When the (110) surface plane of Ta$_5$W$_4$Al (space group No. 123) (6.9-Å-thick slab) is calculated with DFT (PBEsol) (remark: doubtful), the electronic density of states near the Fermi level (within about 0.2 eV) is 0.927 states/eV per atom.